First-principles data

- Gd₁.₈₃₃Y₁.₁₆₇GaO₆ [Cmc2₁], disordered solid solution: r²SCAN mean separation between nearest-neighbor gadolinium and oxygen atoms 2.39 Å, mean separation between nearest-neighbor yttrium and oxygen atoms 2.36 Å
- TbCr4Al8 [I4/mmm], (100) surface, ending in Al over Al and 4 Cr and, on the other side, ending in TbAl4 over Al: r²SCAN surface energy averaged over both terminations 1.50 J m⁻², average of the principal surface stresses (mean of both faces, tension positive) 0.9 N/m
- Sr2Sb2O5 [Pnma], (100) surface, ending in O over 2 Sb: r²SCAN change in distance of the outermost O atoms from the slab midplane on relaxation -0.21 Å
- β-niobium hemicarbide, (0001) slab, terminated by half a layer of C over 3 Nb: r²SCAN change in distance of the outermost C atoms from the slab midplane on relaxation -0.32 Å
- WBe12 [I4/mmm], (110) surface, ending in half a plane of Be over 2 Be and 2 Be: r²SCAN work function 4.87 eV
- P₂N₆H₁₀S [P2₁/c], S on the N site, 4e Wyckoff site, (x, y, z) = (0.17, 0.62, 0.68): r2SCAN+rVV10 with HSE06 band edges number of unpaired electrons per defect of charge +1 0.00, number of unpaired electrons per defect of charge 0 1, number of unpaired electrons per defect of charge -1 0.00
- Al₂GeSe [I4̄2d], Ge on the Al site: HSE06 (0/+) donor level above the valence band 1.36 eV, (0/+) donor level below the conduction band 0.46 eV, (-/0) acceptor level above the valence band 1.56 eV, (-/0) acceptor level below the conduction band 0.25 eV
- alpha-aluminum(III) oxide, Hf dopant on an Al site adjacent to a Ge dopant on an Al site: r²SCAN (remark: some electrons of Ge_Al–Hf_Al(-4) may be the host's own; Ge_Al–Hf_Al(-4) may not be converged; the host may rearrange around Ge_Al–Hf_Al(-4); some electrons of Ge_Al(-3) may be the host's own) Eb (positive if bound) for (Ge_Al–Hf_Al) (q = -4) from Ge_Al (q = -3) + Hf_Al (q = -1) 1.43 eV
- ordered BeSe₀.₅S₀.₅ [I4̄2d], missing Se atom: r2SCAN with HSE06 band edges (remark: further charges may be stable) number of unpaired electrons per defect of charge +2 0.00, number of unpaired electrons per defect of charge +1 1, number of unpaired electrons per defect of charge 0 0.00
- double perovskite NbInCa₂O₆, (010) slab, terminated by O over O and Ca, from the bulk band edges: r²SCAN ionisation energy 7.09 eV
- H-type La2Si2O7 [P-1], C on O's site, site 2i at 0.3 0.9 0.98: r2SCAN with HSE06 band edges (remark: further charges may be stable) (-/0) acceptor level above the valence band 3.22 eV, (-/0) acceptor level below the conduction band 3.62 eV, (2-/-) double acceptor level above the valence band 3.93 eV, (2-/-) double acceptor level below the conduction band 2.91 eV
- 2H-tungsten(IV) sulfide, Ni at an interstitial site, at the allowed chemical potentials that minimize its formation energy: r2SCAN+rVV10 with HSE06 band edges (remark: further charges may be stable) formation energy ΔEf with the Fermi level at the center of the bandgap 0.61 eV